Computed values

Q: What does r2SCAN give for orthorhombic Ta$_4$RuRh$_3$Ga$_2$Al$_2$ [#44]?
A: The volume is 15.1 Å³ per atom.

Task: estimate the HSE06 result for orthorhombic YZn$_2$Al$_2$ [#69].
Answer: volume 18.5 Å³ per atom

Q: What does r2SCAN give for Ca3NiIn3Ge2 [P-62m]?
A: The volume is 22.3 Å³ per atom.

Q: What does MACE-MPA-0 (machine-learned potential) give for orthorhombic CaZnO$_2$ [#59]?
A: The volume is 12.1 Å³ per atom.